At the transition-state theory on rev-vdW-DF2//r2SCAN+rVV10 level, H2 adsorbed on a-SiO₂ (4.1 OH/nm²) bearing O-MoOCl₃* from O-H* + MoOCl₄ → O-MoOCl₃* + HCl (1.45 nm² periodic slab, gas held at 10 Pa) (remark: not checked against measurements; one patch of a glass that a learned potential made; the slab has a lower form) shows a log10(equilibrium coverage) of the molecularly adsorbed species at 250 °C, as a fraction of sites and with reactions neglected of -6.7.